DFT results

Within rev-vdW-DF2, H loss from SiH₂I₂* to give SiHI₂* and H* on the Si-terminated (111) facet of NiSi₂ already carrying 15.6 Si adatoms per nm² (slab area 1.15 × 10⁻¹⁴ cm² per cell) (remark: this method missed its lab check on clean surfaces' barriers; a lower path, on which other bonds change too, may exist; only an estimate, as no saddle converged; it binds differently on the clean surface) is found to have a transition-state energy relative to that on the clean surface, both referenced to the gas phase of -0.09 eV. Within optB88-vdW//rev-vdW-DF2, the dissociation of adsorbed CH₃CH(CH₃)OH into adsorbed CH₃CH(CH₂)OH and H on C₆H₆-precovered Mo(110) (1.7 C₆H₆ per nm²) (slab area 1.75 × 10⁻¹⁴ cm² per cell) (remark: the same calculation in rev-vdW-DF2 missed its lab check on clean surfaces' barriers; the clean surface's cell may differ in width) is found to have a transition-state energy relative to that on the clean surface, both referenced to the gas phase of 0.40 eV. the dissociation of adsorbed SiH(CH₃)₃ into adsorbed Si(CH₃)₃ and H on CH₃-precovered Ir(111) (7.8 CH₃ per nm²) (slab area 1.03 × 10⁻¹⁴ cm² per cell) was studied in RPBE//rev-vdW-DF2 (remark: the barrier may be too high, as the path starts above the reactants' lowest state; the layer rearranges into a higher form than its reference, and a lower one may exist; the clean surface's value is doubtful), where its transition-state energy relative to that on the clean surface, both referenced to the gas phase equals 2.71 eV. Within rev-vdW-DF2, HI* → H* + I* on CH₃-precovered Ru(0001) (6.9 CH₃/nm²) (slab area 1.02 × 10⁻¹⁴ cm² per cell) (remark: this method missed its lab check on clean surfaces' barriers; the saddle has no imaginary mode on a rigid slab; the clean surface's value is doubtful; the saddle is mainly another motion than the bond's breaking; it binds differently on the clean surface) is found to have a transition-state energy relative to that on the clean surface, both referenced to the gas phase of 0.80 eV. Within optB88-vdW//rev-vdW-DF2, the reaction Co(tmeda)Cl2* → Co(CH3N(CH2)CH2CH2N(CH3)CH3)Cl2* + H* on Co/Si-terminated CoSi(100) precovered with 14.1 Si per nm² (1.56 nm² cell, tmeda: tetramethylethylenediamine) (remark: the same calculation in rev-vdW-DF2 missed its lab check on clean surfaces' barriers; the surface itself rearranges; the clean surface was searched harder than the layer; it binds differently on the clean surface) is found to have a transition-state energy relative to that on the clean surface, both referenced to the gas phase of 1.70 eV. Within RPBE//rev-vdW-DF2, the reaction AlCl3* → AlCl2* + Cl* on Al-terminated θ-CuAl2(001) precovered with 6.8 I per nm² (1.46 nm² cell) (remark: the saddle has no imaginary mode on a rigid slab; the surface itself rearranges; the layer rearranges into a higher form than its reference, and a lower one may exist; it binds differently on the clean surface) is found to have a transition-state energy relative to that on the clean surface, both referenced to the gas phase of 2.72 eV. Within r2SCAN+rVV10//rev-vdW-DF2, the reaction Co(CO)3(NO)* → Co(CO)2(NO)* + CO* on Si-terminated CoSi2(111) precovered with 8.1 Cl per nm² (1.12 nm² cell) (remark: the same calculation in rev-vdW-DF2 missed its lab check on clean surfaces' barriers; the surface itself rearranges; the clean surface's value is doubtful) is found to have a transition-state energy relative to that on the clean surface, both referenced to the gas phase of 1.26 eV. the reaction Rh(cod)(Cp)* → Rh(Cp)* + cod* on Rh(211) precovered with 7.9 O per nm² (1.78 nm² cell, cod: 1,5-cyclooctadiene) was studied in optB88-vdW//rev-vdW-DF2 (remark: the same calculation in rev-vdW-DF2 missed its lab check on clean surfaces' barriers; DFT didn't follow the whole path; the clean surface's value is doubtful; it binds differently on the clean surface), where its transition-state energy relative to that on the clean surface, both referenced to the gas phase equals 2.27 eV. MoF₆* → MoF₅* + F* on Cl-precovered, Si-terminated tetragonal MoSi₂(112) (6.5 Cl/nm²) (slab area 1.24 × 10⁻¹⁴ cm² per cell) was studied in rev-vdW-DF2 (remark: this method missed its lab check on clean surfaces' barriers; the surface itself rearranges; the layer rearranges into a higher form than its reference, and a lower one may exist; may include a further rebuilding of the surface; it binds differently on the clean surface; the clean surface's value is doubtful), where its transition-state energy relative to that on the clean surface, both referenced to the gas phase equals 1.36 eV. Within optB88-vdW//rev-vdW-DF2, the Si₂Cl₆* → 2 SiCl₃* reaction on the mixed nickel/silicon-terminated NiSi(111) carrying 1.7 CH₂CHCH₂ nm⁻² (slab area 1.16 × 10⁻¹⁴ cm² per cell) (remark: the same calculation in rev-vdW-DF2 missed its lab check on clean surfaces' barriers; the layer rearranges into a higher form than its reference, and a lower one may exist; DFT didn't follow the whole path; the clean surface's value is doubtful; it binds differently on the clean surface) is found to have a transition-state energy relative to that on the clean surface, both referenced to the gas phase of 0.33 eV. SiH₃CH₃* → SiH₂CH₃* + H* on NbSi₂(10-12), Si-terminated, 7.8 CH₃ nm⁻² precoverage (slab area 1.53 × 10⁻¹⁴ cm² per cell) was studied in r2SCAN+rVV10//rev-vdW-DF2 (remark: the same calculation in rev-vdW-DF2 missed its lab check on clean surfaces' barriers; the barrier may be far too high, as the path may not begin at the reactant's lowest pose; the surface itself rearranges; the layer rearranges into a higher form than its reference, and a lower one may exist; may include a further rebuilding of the surface; it binds differently on the clean surface), where its transition-state energy relative to that on the clean surface, both referenced to the gas phase equals 0.90 eV. the dissociation of adsorbed SiH₃Cl into adsorbed SiH₃ and Cl on the I-covered, Si-terminated TaSi₂(10-12) surface (6.5 I nm⁻²) (slab area 1.53 × 10⁻¹⁴ cm² per cell) was studied in RPBE//rev-vdW-DF2 (remark: the barrier may be far too high, as the path may not begin at the reactant's lowest pose; the surface itself rearranges; the search may have missed a lower arrangement of the layer; it binds differently on the clean surface), where its transition-state energy relative to that on the clean surface, both referenced to the gas phase equals 2.81 eV. the reaction SiH3CH3* → CH3* + SiH3* on Si-terminated PtSi(011) (axes b < a < c) precovered with 3.8 CH3 per nm² (slab area 1.58 × 10⁻¹⁴ cm² per cell) was studied in rev-vdW-DF2 (remark: this method missed its lab check on clean surfaces' barriers; it binds differently on the clean surface), where its transition-state energy relative to that on the clean surface, both referenced to the gas phase equals 0.05 eV.